| compound | space group | case | functional | result |
|---|---|---|---|---|
| Ca2CoRhSn4 | Amm2 | (100) surface, ending in Sn over CaCo and, on the other side, ending in Sn over CaRh | DFT-r2SCAN | mean specific surface energy 0.86 J/m²; isotropic part of the mean tensile surface stress 0.8 N/m |
| YAl7N8 (yttrium aluminum nitride) | Cm | native N interstitial, in the growth that favours it most | r2SCAN with HSE06 band edges | formation energy (EF = Eg/2) 3.86 eV |